Calculated properties

Cr1 Ir6 Mo1 (No. 123) by r²SCAN → net magnetic moment μ 0.3 μB per atom
Pd3 V1 (No. 221), ↑↑↓↓ spin order by r²SCAN → net magnetic moment μ 0.0 μB per atom